Calculated properties

[r2SCAN+rVV10] CsPdTe (C2/m), T/K = 300: 100 × F_cubic/F_harmonic at classical thermal displacements = 26, percentage contribution of four-phonon processes to the scattering of heat-carrying phonons = 19, coherence contribution to lattice thermal conductivity in percent = 8
[r2SCAN] Na6CoS4 (P6_3mc), T/K = 300: 100 × F_cubic/F_harmonic at classical thermal displacements = 25, percentage contribution of four-phonon processes to the scattering of heat-carrying phonons = 11, coherence contribution to lattice thermal conductivity in percent = 23
[r2SCAN] Ba2Si (Pnma), at 600 K: 100 × F_cubic/F_harmonic at classical thermal displacements = 29, percentage contribution of four-phonon processes to the scattering of heat-carrying phonons = 18, coherence contribution to lattice thermal conductivity in percent = 24
[r2SCAN] FeCo2B (Pnma), T/K = 300: 100 × F_cubic/F_harmonic at classical thermal displacements = 15, percentage contribution of four-phonon processes to the scattering of heat-carrying phonons = 6, coherence contribution to lattice thermal conductivity in percent = 2
[r2SCAN] Cd3BeS4 (I-42m), at 300 K: 100 × F_cubic/F_harmonic at classical thermal displacements = 21, percentage contribution of four-phonon processes to the scattering of heat-carrying phonons = 15, coherence contribution to lattice thermal conductivity in percent = 1
[r2SCAN+U] MgNiP2O7 (P-1), at 600 K: 100 × F_cubic/F_harmonic at classical thermal displacements = 19, percentage contribution of four-phonon processes to the scattering of heat-carrying phonons = 17, coherence contribution to lattice thermal conductivity in percent = 24
[r2SCAN] GeSiON2 (P2_1), T/K = 600: 100 × F_cubic/F_harmonic at classical thermal displacements = 18, percentage contribution of four-phonon processes to the scattering of heat-carrying phonons = 11, coherence contribution to lattice thermal conductivity in percent = 1
[r2SCAN] defect chalcopyrite cobalt thiogallate, T/K = 600: 100 × F_cubic/F_harmonic at classical thermal displacements = 25, percentage contribution of four-phonon processes to the scattering of heat-carrying phonons = 12, coherence contribution to lattice thermal conductivity in percent = 1
[r2SCAN] lithium strontium orthophosphate (P6_1), T/K = 300: 100 × F_cubic/F_harmonic at classical thermal displacements = 15, percentage contribution of four-phonon processes to the scattering of heat-carrying phonons = 12, coherence contribution to lattice thermal conductivity in percent = 25
[r2SCAN] Al7BN8 (Cm), T/K = 600: 100 × F_cubic/F_harmonic at classical thermal displacements = 16, percentage contribution of four-phonon processes to the scattering of heat-carrying phonons = 7
[r2SCAN] Cs3Ga2F9 (P63/mmc), at 300 K: 100 × F_cubic/F_harmonic at classical thermal displacements = 22, percentage contribution of four-phonon processes to the scattering of heat-carrying phonons = 16, coherence contribution to lattice thermal conductivity in percent = 26
[r2SCAN+rVV10] Mg2Al2Te2Se3 (P-3m1), T/K = 600: 100 × F_cubic/F_harmonic at classical thermal displacements = 28, percentage contribution of four-phonon processes to the scattering of heat-carrying phonons = 17, coherence contribution to lattice thermal conductivity in percent = 11
[r2SCAN] Cu2MnGaSe4 (I-42m), T/K = 300: 100 × F_cubic/F_harmonic at classical thermal displacements = 24, percentage contribution of four-phonon processes to the scattering of heat-carrying phonons = 16, coherence contribution to lattice thermal conductivity in percent = 2
[r2SCAN+rVV10] Cu2CdSnTe3Se (Cm), T/K = 300: 100 × F_cubic/F_harmonic at classical thermal displacements = 23, percentage contribution of four-phonon processes to the scattering of heat-carrying phonons = 16, coherence contribution to lattice thermal conductivity in percent = 2
[r2SCAN] AgMg2InS4 (I-42m), T/K = 300: 100 × F_cubic/F_harmonic at classical thermal displacements = 22, percentage contribution of four-phonon processes to the scattering of heat-carrying phonons = 24, coherence contribution to lattice thermal conductivity in percent = 5
[r2SCAN] L12 scandium trialuminide, T/K = 300: 100 × F_cubic/F_harmonic at classical thermal displacements = 13, percentage contribution of four-phonon processes to the scattering of heat-carrying phonons = 23, coherence contribution to lattice thermal conductivity in percent = 0.00
[r2SCAN] cupric selenate (C2/c), T/K = 600: 100 × F_cubic/F_harmonic at classical thermal displacements = 23, percentage contribution of four-phonon processes to the scattering of heat-carrying phonons = 26, coherence contribution to lattice thermal conductivity in percent = 18
[r2SCAN+rVV10] Sr3Al2P4 (Pnnm), T/K = 600: 100 × F_cubic/F_harmonic at classical thermal displacements = 25, percentage contribution of four-phonon processes to the scattering of heat-carrying phonons = 8, coherence contribution to lattice thermal conductivity in percent = 9
[r2SCAN] SrLa2Ta2N6 (I4/mmm), T/K = 300: 100 × F_cubic/F_harmonic at classical thermal displacements = 13, percentage contribution of four-phonon processes to the scattering of heat-carrying phonons = 14, coherence contribution to lattice thermal conductivity in percent = 8
[r2SCAN+rVV10] orthorhombic vanadia (Pmmn), T/K = 300: 100 × F_cubic/F_harmonic at classical thermal displacements = 15, percentage contribution of four-phonon processes to the scattering of heat-carrying phonons = 12, coherence contribution to lattice thermal conductivity in percent = 6
[r2SCAN] La2MnCuAs2O2 (P-4m2), at 300 K: 100 × F_cubic/F_harmonic at classical thermal displacements = 18, percentage contribution of four-phonon processes to the scattering of heat-carrying phonons = 10, coherence contribution to lattice thermal conductivity in percent = 1
[r2SCAN] Li4RuH6 (R-3c), T/K = 300: 100 × F_cubic/F_harmonic at classical thermal displacements = 20, percentage contribution of four-phonon processes to the scattering of heat-carrying phonons = 17, coherence contribution to lattice thermal conductivity in percent = 12
[r2SCAN] BeGeAsP (Cc), T/K = 600: 100 × F_cubic/F_harmonic at classical thermal displacements = 20, percentage contribution of four-phonon processes to the scattering of heat-carrying phonons = 11, coherence contribution to lattice thermal conductivity in percent = 0.00
[r2SCAN] In2CrTeO8 (Cmmm), T/K = 300: 100 × F_cubic/F_harmonic at classical thermal displacements = 14, percentage contribution of four-phonon processes to the scattering of heat-carrying phonons = 6, coherence contribution to lattice thermal conductivity in percent = 2
[r2SCAN] AuGeP (C2), T/K = 300: 100 × F_cubic/F_harmonic at classical thermal displacements = 14, percentage contribution of four-phonon processes to the scattering of heat-carrying phonons = 8, coherence contribution to lattice thermal conductivity in percent = 0.00
[r2SCAN+U] Sr2CoO2Cl2 (I4/mmm), T/K = 600: 100 × F_cubic/F_harmonic at classical thermal displacements = 24, percentage contribution of four-phonon processes to the scattering of heat-carrying phonons = 17, coherence contribution to lattice thermal conductivity in percent = 15
[r2SCAN] Cs2Zr(IO3)6 (R-3), T/K = 300: 100 × F_cubic/F_harmonic at classical thermal displacements = 16, percentage contribution of four-phonon processes to the scattering of heat-carrying phonons = 18, coherence contribution to lattice thermal conductivity in percent = 32
[r2SCAN] half-Heusler DyPtSb, T/K = 300: 100 × F_cubic/F_harmonic at classical thermal displacements = 16, percentage contribution of four-phonon processes to the scattering of heat-carrying phonons = 8, coherence contribution to lattice thermal conductivity in percent = 1
[r2SCAN+rVV10] Sr2AuP (P2_1/m), T/K = 300: 100 × F_cubic/F_harmonic at classical thermal displacements = 19, percentage contribution of four-phonon processes to the scattering of heat-carrying phonons = 8, coherence contribution to lattice thermal conductivity in percent = 5
[r2SCAN] normal spinel magnesium thioindate, T/K = 600: 100 × F_cubic/F_harmonic at classical thermal displacements = 26, percentage contribution of four-phonon processes to the scattering of heat-carrying phonons = 14, coherence contribution to lattice thermal conductivity in percent = 13
[r2SCAN+rVV10] Ca2InAlSe5 (Cmc2_1), T/K = 300: 100 × F_cubic/F_harmonic at classical thermal displacements = 20, percentage contribution of four-phonon processes to the scattering of heat-carrying phonons = 15, coherence contribution to lattice thermal conductivity in percent = 26
[r2SCAN] YBi2O4I (P4/mmm), T/K = 300: 100 × F_cubic/F_harmonic at classical thermal displacements = 15, percentage contribution of four-phonon processes to the scattering of heat-carrying phonons = 14, coherence contribution to lattice thermal conductivity in percent = 4